Fe2PtAl3 in P4/mmm, -2% [100] uniaxial strain by r2SCAN meta-GGA → net magnetic moment 0.09 μB/atom
LuCoGaO4 in Cm, under 12 GPa pressure by DFT (PBEsol) → net magnetic moment 0.00 μB/atom